DFT results

With PBE+D3, we obtain for Sr3CdF8 (Pm-3m, cubic) (using the Ca3CdF8 cell parameters) a calculated band gap of 5.40 eV.
Calculations on Pd3Au3Sn2 (R-3m, rhombohedral) with AM05 yield a calculated band gap of 0.00 eV.